1. BaGa2Al4 (1 1 0) [Cmmm], film 8.6 angstroms in thickness: hybrid DFT (HSE06) work function φ 3.9 eV
2. Ag5Cu3 [C2/m], (100) surface, 13.5 Å film: r²SCAN+D3(BJ)-ATM theoretical band gap 0.0 eV
3. MgNi5, (010)-oriented slab, ~11 Å thick, outermost Ni replaced by Pt: DFT (r2SCAN) density of states within about 0.2 eV of the Fermi energy 0.750 states/eV per atom, spin polarization around the Fermi energy -49.82 %, highest spin moment of any atom 0.682 μ_B
4. NaTi7Al4N4 [Pm], close pair: DFT (r2SCAN) density of states within about 0.4 eV of the Fermi energy 0.449 states/eV per atom
5. antiperovskite Fe3PtN, C-for-N substitution, 25% C substitution: DFT (r2SCAN) density of states within about 0.4 eV of the Fermi energy 0.686 states/eV per atom, spin polarization around the Fermi energy -71.78 %, net μ_spin per cell 35.49 μ_B, highest spin moment of any atom 2.811 μ_B
6. MgSc2In [Cmcm], Pb-for-In substitution, 1-in-12 replacement: DFT (r2SCAN) density of states within about 0.4 eV of the Fermi energy 0.722 states/eV per atom
7. Ir2AuZn3 [P4/mmm]: DFT (r2SCAN) density of states within about 0.4 eV of the Fermi energy 0.300 states/eV per atom
8. LaCuIrGe2 [I-4m2]: BEEF-vdW (remark: doubtful: it includes the strain energy of another functional's geometry) formation energy from the elements -0.6 eV/atom
9. BaNi2Ga2 (1 0 0) [I4/mmm], film 8.3 angstroms in thickness: r²SCAN+rVV10 density of states within about 0.2 eV of the Fermi energy 0.563 states/eV per atom
10. CsTlSe2 [I4/mcm]: PET-MAD-S 1.6 (machine-learned potential) formation energy from the elements -0.8 eV/atom
11. Ca2Ir3PtSi4 [C222], Al-for-Si substitution (site 2 of 3), 1-in-12 replacement: DFT (r2SCAN) length of lattice vector a 5.749 Å, cell length b 5.756 Å, lattice parameter c 10.21 Å, doped-site bond distance d_avg, averaged over the 4 nearest neighbours 2.487 Å, volumetric strain based on volume per atom 0.422 %
12. YScAl4 [F-43m], Mg-for-Sc substitution, 1-in-8 replacement: PET-OMAD-S (machine-learned potential) ΔE_sub 1.3 eV